* Pr2IrAg in P2_1/m, no spin: r2SCAN average volume per atom 25 Å³ per atom
* Ca3Te2Se in P6_3/mmc: r2SCAN+rVV10 average volume per atom 30 Å³ per atom
* ZnSnSbAs in Cc: r2SCAN+rVV10 average volume per atom 28 Å³ per atom
* LiZn5Ti12O30 in Cm: r2SCAN average volume per atom 11 Å³ per atom